Simulation summary

r2SCAN run on Au (space group Fm-3m), in tension along [111], other stresses relaxed (remark: past the first instability in r2SCAN) finished: distance between the Au-Au neighbours that the load stretches most (at 18.8% tensile strain) = 3.253 Å, distance between the Au-Au neighbours that the load stretches most (at 20% tensile strain) = 3.278 Å